Computed values

RbZnP (space group P6_3/mmc) | r2SCAN meta-GGA | theoretical VBM–CBM gap 1.10 eV
Ra2PO2N2H (space group Pnma) | HSE06 hybrid DFT | theoretical VBM–CBM gap 4.33 eV
TaAsO4 (space group I-4), start: r²SCAN | GW (G0W0@r²SCAN) | theoretical VBM–CBM gap 5.73 eV
Na15Sc7Ir8O30 (space group C2/m) | HSE06 hybrid DFT | theoretical VBM–CBM gap 3.55 eV
Mg4N2S (space group R-3m) | HSE06 hybrid DFT | theoretical VBM–CBM gap 1.66 eV
Ag6Be3SnMoSiTe12 (space group Cm) | r²SCAN+rVV10 | theoretical VBM–CBM gap 0.00 eV
ScHfN (space group R3m) | r2SCAN meta-GGA | theoretical VBM–CBM gap 0.00 eV
Ta3NbO4(AsO4)4 (space group P21) | r2SCAN meta-GGA | theoretical VBM–CBM gap 3.84 eV
BaIr2In9 (space group P6/mmm) | r2SCAN meta-GGA | theoretical VBM–CBM gap 0.00 eV
Mg9PdSi10P20 (space group P1) | HSE06 hybrid DFT | theoretical VBM–CBM gap 1.18 eV
SrB5C2N3 (space group Cmcm) | HSE06 hybrid DFT | theoretical VBM–CBM gap 1.57 eV
Ba23Pb(BO3)8P8 (space group P3m1) | HSE06 hybrid DFT | theoretical VBM–CBM gap 2.33 eV
Cd2Sb3I (space group C2/c), start: r²SCAN | GW (G0W0@r²SCAN) | theoretical VBM–CBM gap 1.44 eV
Cu2BeSiSe4 (space group I-4) | HSE06 hybrid DFT | theoretical VBM–CBM gap 2.44 eV
Sr3SnNb8O24 (space group P1) | r2SCAN meta-GGA | theoretical VBM–CBM gap 2.33 eV
Hg2In8SnSe3S13 (space group R3m) | HSE06 hybrid DFT | theoretical VBM–CBM gap 1.09 eV
Ti4Sb2Se3S8 (space group P-1) | HSE06 hybrid DFT | theoretical VBM–CBM gap 0.66 eV
AgMgZnAlO4 (space group Pc) | HSE06 hybrid DFT | theoretical VBM–CBM gap 2.59 eV
Na2HfO3 (space group C2/m) | G0W0 with spin-orbit coupling | theoretical VBM–CBM gap 7.32 eV
PtAu2 (space group P-3m1) | r²SCAN+rVV10 | theoretical VBM–CBM gap 0.00 eV
Na2Li9MgGeV11O36 (space group P1) | HSE06 hybrid DFT | theoretical VBM–CBM gap 4.30 eV
TiO2(B) (space group C2/m) | HSE06 hybrid DFT | theoretical VBM–CBM gap 4.38 eV; vs expt.: band gap = 3.0 eV (TiO2 (B), n-type)
zirconium molybdate (ZrMo2O8) (space group P4/nnc) | HSE06 hybrid DFT | theoretical VBM–CBM gap 4.34 eV
Be3SeS2 (space group Cc) | HSE06 hybrid DFT | theoretical VBM–CBM gap 3.75 eV